Computed values

Calculations on BH* + * → B* + H* on Ru(10-11), with * a surface site with harmonic transition-state theory on optB88-vdW//rev-vdW-DF2 (remark: the same calculation in rev-vdW-DF2 missed its lab check on barriers) yield a log10 k_f(200 °C) in s⁻¹ of 11.2, a log10 k_f(300 °C) in s⁻¹ of 11.4, a log10 k_f(400 °C) in s⁻¹ of 11.6 and a log10 k_b (s⁻¹ per site, unit coverages) at 300 °C of 8.4. With harmonic transition-state theory on rev-vdW-DF2, we obtain for the reaction MoCp(CO)(NO)* → MoCp(CO)* + NO* on Mo(111) (remark: this method missed its lab check on barriers; the saddle has no imaginary mode on a rigid slab) a log10 k_f(200 °C) in s⁻¹ of 10.9, a log10 k_f(300 °C) in s⁻¹ of 11.1, a log10 k_f(400 °C) in s⁻¹ of 11.3 and a log10 k_b (s⁻¹ per site, unit coverages) at 300 °C of 10.2. Calculations on the H-transfer step from adsorbed CNH2 to the Rh(111) surface, CNH2* → CNH* + H* with harmonic transition-state theory on RPBE//rev-vdW-DF2 yield a log10 k_f(200 °C) in s⁻¹ of -2.1, a log10 k_f(300 °C) in s⁻¹ of 0.4, a log10 k_f(400 °C) in s⁻¹ of 2.2 and a log10 k_b (s⁻¹ per site, unit coverages) at 300 °C of 2.4. With harmonic transition-state theory on r2SCAN+rVV10//rev-vdW-DF2, we obtain for PF* + * → F* + P* on Ir(111), with * a surface site (remark: the same calculation in rev-vdW-DF2 missed its lab check on barriers) a log10 k_f(200 °C) in s⁻¹ of 0.6, a log10 k_f(300 °C) in s⁻¹ of 2.7, a log10 k_f(400 °C) in s⁻¹ of 4.3 and a log10 k_b (s⁻¹ per site, unit coverages) at 300 °C of 8.1.